Simulation summary

Compound	Symmetry	Method	Result
Ba5Dy8Zn4O21	I4/m	DFT-r2SCAN	electron density-of-states effective mass 3.2 m_0; 300 K effective density of conduction-band states NC 1.4e+20 per cm³; energy offset of the second conduction band from the first 0.26 eV; mh 1.5 m_0; hole density-of-states effective mass 2.2 m_0; VB effective density of states at 300 K 8.2e+19 per cm³
alpha-HgCrO4	-	r2SCAN shifted to the HSE06 gap	n(589 nm, E ⊥ ab) 2.33; refractive index along the b axis at 589 nm 2.35; RI at 589 nm (along a) 2.47